Computed values

compound & space group & experiment & theory & refractive index at 589 nm including excitonic effects \\
\hline
ScSbGa2O6 & Pcc2 & - & HSE06+BSE & 2.223 \\
BaP2O6 & P-31m & BaP2O6 (amorphous): refractive index = 1.585 (at 589.3 nm, melt-quenched glass, nominal batch composition) & HSE06+BSE & 1.846 \\